Computed values

Formula  Symmetry  System  Theory  Remark  Result
CrMnAs2  Pmn21  -  HSE06  doubtful: it relaxed to a cell whose proportions differ from the given one's by over 8%  net magnetic moment 1.75 μB/atom
F2 S1 Sc2 Se1  P21/m  superlattice, 4/4 stacking  r²SCAN  -  hole mass (harmonic mean over directions) 0.563 m_e
Ag1 In4 Li1 Sn2 Sr2  Aem2  superlattice, 2/2 stacking  r²SCAN  -  formation energy -0.46 eV/atom
Eu2 Ir3 Pt1  R-3m  -  r²SCAN  -  density of states within about 0.4 eV of the Fermi level 2.216 states/eV per atom; spin polarisation near the Fermi level 80.46 %; largest spin moment on one atom 6.421 μB